Task: estimate the PET-MAD (a learned potential) result for a Σ13(320) grain boundary in Cu with S for its roomy atom and S for its tight atom, in a 2-fold cell.
Answer: segregation energy per defect -0.287 eV and excess volume 0.943 angstrom

Q: What does DFT (r2SCAN) give for a Σ5(210) grain boundary in Cu with C in hole 2?
A: The segregation energy per defect is -0.928 eV, the γGB is -0.0338 J/m², the excess volume is 0.698 angstrom and the specific resistance γR is 0.975 fΩ m².